Mo GB diffusion in fcc Rh (along the Σ3(112)[1-10] STGB) by RPBE (remark: the same calculation in r2SCAN missed its lab check) => relative energy of substitutional Mo, referenced to the most stable Mo state there 0.00 eV, energy of the Mo–vacancy pair on the Rh lattice sites above the Mo ground-state configuration there 1.36 eV, relative energy of the Mo interstitial or interstitialcy, referenced to the most stable Mo state there 2.42 eV